Ta₃TiVC₅ (R3m), Zr_Ta (site 3 of 3), substituted fraction x = 1/12
functional: r²SCAN+SOC
remark: doubtful: the cells may differ in a second way, such as a distortion that only some of them made, so their differences needn't come from the stated change
substitution energy E_sub: -0.55 eV

In₂HfO₅, film with its surfaces parallel to the (001) planes, approximately 11 Å thick, indexed in the ordered unit cell, with V on the outermost In sites
functional: PBEsol+SOC
net magnetic moment μ: 0.25 Bohr magnetons per atom

BaIrSnGe (P4/nmm)
functional: MS-B86bl
remark: doubtful: it includes the strain energy of another functional's geometry
heat of formation: -0.54 eV/atom

Sr₂ZnNSb (P2₁/m), Cd_Zn, substituted fraction x = 1/8
functional: r²SCANh
calculated max. energy gap near E_F: 1.179 eV
calculated gap between the highest occupied and lowest unoccupied levels: 1.179 eV

CdZnPb2As4 (I-4)
functional: r2SCAN
heat of formation: -0.10 eV/atom

TbScGe (I4/mmm), (001) facet, film thickness 7.7 Å
functional: r2SCAN
E_surf: 0.93 J/m2

HgInPSe (R3m)
functional: PBEsol
C44: 19.45 GPa
Hill-averaged Poisson ratio: 0.331
polycrystalline longitudinal sound velocity: 3.674 km/s
transverse sound velocity v_t of the polycrystalline aggregate: 1.849 km/s
Debye temperature from elastic wave velocities: 206.0 K

ordered Sn₀.₅Ge₀.₅ (Cm)
functional: r2SCAN
a: 16.10 Å
lattice parameter b: 4.327 Å
cell parameter along the c axis: 7.492 Å

InAl₅P₆ (C222), neutral Va_P (next to 4 Al), 24-atom host supercell, chemical potentials taken from the elemental phases
functional: PBEsol
ΔE_f: 4.05 eV

ZrTiMoO₆ (P1)
functional: PBEsol
net magnetic moment μ: 0.22 Bohr magnetons per atom

MgBePb2As4 (I-4)
functional: r2SCAN
isotropic shear modulus μ (Hill approximation): 27.21 GPa
isotropic Young's modulus in the Voigt–Reuss–Hill (VRH) scheme: 69.78 GPa
C11: 74.46 GPa
C12: 42.54 GPa
C13: 40.88 GPa
C33: 84.06 GPa

MoCrAsP3 (Cm)
functional: PET-OMat-S (machine-learned potential)
K_0: 140 GPa

Au₂Ni₃Sn₂ (R3̄m)
functional: PBEsol
remark: without LO-TO splitting
highest phonon wavenumber at q = 0 (without LO–TO splitting): 239 cm⁻¹

ZrCoGe (Pnma)
functional: r²SCAN+rVV10
heat of formation: -0.70 eV/atom

Pd₄Ni₅ (I4/mmm)
functional: HISS
calculated energy gap: 0.00 eV

Ca3Ir2Si4 (C2/m), neutral Ir interstitial, 27-atom cell
functional: r²SCAN+SOC
DOS within ~0.4 eV of E_F: 0.349 states/eV per atom

Co11Pd3 (P3m1)
functional: SevenNet-l3i5 (machine-learned potential)
heat of formation: 0.02 eV/atom

La₂GeI₂ (R3̄m), freestanding sheet, 3-layer slab
functional: HSE06
calculated E_g (direct): 0.787 eV

Y₆AsSe₅ (C2/m)
functional: PET-OMAD-S (machine-learned potential)
heat of formation: -1.84 eV/atom

RbSnInCl₆ (P312), (112̄0) facet, film thickness 3.5 Å
functional: r2SCAN
avg. NN distance r_NN: 2.504 Å
height difference between the highest and lowest nuclei in the film: 3.089 Å
minimum interatomic distance: 2.378 Å

CaCuPtO₄ (Imma)
functional: LC-ωPBE
calculated max. energy gap near E_F: 8.195 eV
calculated gap between the highest occupied and lowest unoccupied levels: 8.195 eV
maximum spin magnetic moment on a single atom: 0.712 Bohr magnetons

IrB (Cmcm), (100) surface, 8.1 Å film
functional: r²SCAN+SOC
E_vac − E_F: 5.01 eV

KBe₄As₃ (P4/mmm), neutral Va_K, supercell of 32 atoms
functional: HSE06
remark: doubtful
net μ_spin per cell: 0.000 Bohr magnetons
maximum spin magnetic moment on a single atom: 0.000 Bohr magnetons

Sc₄Zr (C2/m), Ti_Sc, substituted fraction x = 1/24
functional: r²SCAN+SOC
remark: doubtful: it includes the strain energy of another functional's geometry
substitution energy E_sub: 0.30 eV